First-principles data

r2SCAN predicts that BaPd2Sn3 (space group C2/m, #12) has a mean net atomic charge of Ba from Bader analysis of 1.27 e, a mean net atomic charge of Pd from Bader analysis of -0.78 e and a mean net atomic charge of Sn from Bader analysis of 0.10 e.